HfFeNi6 (space group P4/mmm), +2% uniaxial strain along [001], other dimensions held by DFT-r2SCAN -> density of states within about 0.2 eV of the Fermi level 0.539 states/eV per atom, spin polarisation near the Fermi level -66.44 %, largest spin moment on one atom 3.290 μB
LiGe₂ (space group R3̄m, no. 166), +1% uniaxial strain along [0001] by DFT-r2SCAN -> density of states within about 0.2 eV of the Fermi level 0.331 states/eV per atom, mean Fermi velocity 6.996 10⁵ m/s, energy relative to the unstrained cell 0.226 meV/atom, uniaxial stress, positive in tension 0.513 GPa
AgCo₄ (space group I4/m, no. 87), -1.5% biaxial strain in the (001) plane by EAM (force field) -> volume 12.5 Å³ per atom
Sr₂CdZnO₂Te₂ (space group P3m1, no. 156) by DFT-HSE06 -> theoretical band gap 2.18 eV